Computed values

Crystal, Space group, System, Functional, Remark, Result
Si₂Zr, Cmcm, vacancy on the zirconium sublattice complexed with oxygen in an interstitial position, RPBE, not checked against measurements, ΔEf relative to the most stable O site (Zr-rich limit set by E_f = 0 for a native defect) 3.33 eV; ΔEf relative to the most stable O site (Si-rich limit set by E_f = 0 for a native defect) 0.00 eV; relative formation energy of O (most stable site = 0) at chemical potentials midway between the two limits 1.12 eV
Al₃Ru₂, I4/mmm, "vacancy on the aluminum sublattice complexed with oxygen in an interstitial position, vacancy on the 2a Al site", DFT (PBEsol), "not checked against measurements; a lower pair with a displaced host atom isn't counted; only metastable, as the same atoms are lower as a pair", ΔEf relative to the most stable O site (Ru-rich limit set by E_f = 0 for a native defect) 2.02 eV; ΔEf relative to the most stable O site (Al-rich limit set by E_f = 0 for a native defect) 5.01 eV; relative formation energy of O (most stable site = 0) at chemical potentials midway between the two limits 3.20 eV